Computed values

Compound & Symmetry & System & Functional & Energy of formation [eV] \\
\hline
La$_2$Ni$_2$GeSi & No. 99 & neutral nickel-on-germanium antisite defect, 24-atom simulation cell, with respect to the elemental phases & PET-OMat-S (machine-learned potential) & 1.57 \\